DFT results

TiTaNbN3 (Imm2), (010)-plane biaxial strain: +3.6% by DFT-PBEsol → average DOS within approximately ±0.2 eV of the Fermi level 0.403 states/eV per atom, E(ε) − E(0) 52.27 meV per atom, average in-plane stress (σ_xx + σ_yy)/2 (tensile > 0) 20.37 GPa
B2 ScAl (Pm-3m) by revPBE → average DOS within approximately ±0.2 eV of the Fermi level 0.399 states/eV per atom, ⟨v_F⟩ 4.539 10⁵ m/s